Computed values

At the rev-vdW-DF2 level, the band of the O-H stretch of weakly hydrogen-bonded OH bonded to Si (the lower in wavenumber of 2 such; one mode per cell) at the reacting site before the step O-H* + Hf(OEt)4 → O-Hf(OEt)3* + EtOH on α-cristobalite SiO2(101) with 4.9 single silanols per nm² (1.6 nm² cell) (remark: not checked against measurements) shows an infrared intensity (per cell, field normal to the surface) of 17 km/mol.